Simulation summary

We ran r2SCAN+rVV10 on tetragonal BaTl₂Sb in P4mm, no. 99 and found that its electronic density of states N(EF) with SO coupling is 0.35 per eV per atom.
When tetragonal La₂Pd₄AuSb₃ in P4̄m2, no. 115 is calculated with r²SCAN, the free-carrier plasma energy without interband screening is 3.58 eV, the minimum Drude plasma frequency over polarization directions is 2.25 eV, the energy of the lowest-lying plasmon is 11.87 eV, the solar absorptance of an opaque sample is 47 %, the fraction of daylight transmitted by a 10-nm-thick film is 31 % and the width of the hyperbolic region is 0.00 eV.
When orthorhombic CaCu₂Si in Cmcm, no. 63 is calculated with r²SCAN, the shortest Cu–Si distance is 2.34 angstrom and the shortest Ca–Si distance is 2.96 angstrom.
When triclinic Eu₈In₃ in P1̄, no. 2 is calculated with r²SCAN, the V/N is 35.1 Å³/atom.
When orthorhombic TiP₄O₁₂ in Pbcn, no. 60 is calculated with r²SCAN, the electron effective mass along [001] is 12 m₀, the me* along a is 16 m₀ and the electron effective mass along b is 41 m₀.
We ran r2SCAN shifted to the HSE06 gap on rhombohedral Mg₃(BO₃)₂ in R3̄c, no. 167 and found that its zero-frequency electronic refractive index is 1.67, its high-frequency dielectric constant ε∞ is 2.78, its real part of the complex refractive index at 589 nm is 1.68, its birefringence Δn at long wavelengths is 0.069, its double refraction for 589 nm light is 0.072 and its Abbe number Vd is 71. In experiments on Mg3(BO3)2 (kotoite), the refractive index is 1.653 (at 589 nm, single value for biaxial crystal).
We ran r2SCAN+U+rVV10 on tetragonal Rb₂CrCl₄ in I4/mmm, no. 139 and found that its shortest Cr–Cl distance is 2.44 angstrom and its shortest Rb–Cl distance is 3.24 angstrom.
When tetragonal TaPd₁₂Ga₃ in P4/mmm, no. 123 is calculated with r²SCAN, the V/N is 14.8 Å³/atom.
When monoclinic K₂AcBiTe₄ in P2/m, no. 10 is calculated with r2SCAN+rVV10, the avg. Bader charge (K) is 0.80 e, the avg. Bader charge (Bi) is 0.91 e, the avg. Bader charge (Ac) is 1.91 e and the avg. Bader charge (Te) is -1.10 e.
When orthorhombic Y₆RhPd₂ in Immm, no. 71 is calculated with r²SCAN, the per-atom electron population of the occupied Y(4d) states is 2.0, the mean energy of the filled yttrium 4d states measured from the Fermi level is -1.59 eV, the per-atom electron population of the occupied Rh(4d) states is 8.4, the mean energy of the filled rhodium 4d states measured from the Fermi level is -2.28 eV, the per-atom electron population of the occupied Pd(4d) states is 9.3 and the mean energy of the filled palladium 4d states measured from the Fermi level is -3.66 eV.
When triclinic AgMgPO₄ in P1̄, no. 2 is calculated with r²SCAN, the incompressibility is 68 GPa.
When Y2GeSi2 in Immm is calculated with r²SCAN, the reflectance at a wavelength of 450 nm is 56 %, the reflectance at a wavelength of 550 nm is 58 %, the reflectance at a wavelength of 633 nm is 57 % and the reflectance at a wavelength of 650 nm is 57 %.